Cs8AuTl6In5 [R-3c]; HSE06; theoretical band gap 0.92 eV
Tm2SnS5 [Imm2]; HSE06 (remark: 4f levels left out); theoretical band gap 2.57 eV